Task: estimate the r2SCAN+U result for SrV$_2$O$_{10}$P$_2$ [Fdd2, orthorhombic] (evaluated at temperature T = 600 K).
Answer: frequency at which the normalised accumulated lattice thermal conductivity reaches 50% 69 cm^-1 and frequency at which the normalised accumulated lattice thermal conductivity reaches 90% 488 cm^-1